Computed values

Na3LiNp2S6 (C2/m) by r2SCAN → splitting between the top valence band and the next same-spin band 0.00 eV
Ca<sub>2</sub>HfVO<sub>6</sub> (C2/m) by r2SCAN+U → splitting between the top valence band and the next same-spin band 1.35 eV
MnTaVO6 (P-31c) by r2SCAN+U → splitting between the top valence band and the next same-spin band 0.04 eV
Fe2ZrI8 (C2/m) by r2SCAN+U+rVV10 → splitting between the top valence band and the next same-spin band 0.00 eV